ordered Sr$_{0.5}$Ca$_{0.5}$Mg$_2$N$_2$ (space group C2/m) | HSE06 | calculated E$_g$^dir 3.06 eV | calculated band gap including spin-orbit coupling 3.05 eV | density ρ 3.41 g/cm³ | ΔE vs. competing phases 10 meV atom⁻¹
Zn2NiFe3O8 (space group C2/m) | r2SCANh | volume per atom 10.4 Å^3/atom